DFT results

| Compound | Symmetry | Functional | Result |
|---|---|---|---|
| Sr$_{6}$ZnOs$_{2}$O$_{12}$ | C2/m | r2SCAN shifted to the HSE06 gap | index of refraction at 589 nm for light polarized perpendicular to the ab-plane 2.14; index of refraction along a at a wavelength of 589 nm 2.50; RI at 589 nm (along b) 2.52 |
| Sc4SiS3 | I4/mmm | r2SCAN | C$_{11}$ 232 GPa; C$_{12}$ 33.5 GPa; C$_{13}$ 33.4 GPa; C$_{33}$ 213 GPa; C$_{44}$ 51.8 GPa; C$_{66}$ 52.3 GPa |
| C12H10CoN2O6 | C2/c | r2SCAN+rVV10 | m$_{e}$* (2° from [101]) 3.3 m₀; effective mass of electrons along the crystallographic b axis 7.8 m₀ |
| K2ReI2Br4 | C2/m | r2SCAN+rVV10 | E$_{form}$ -1.04 eV/atom |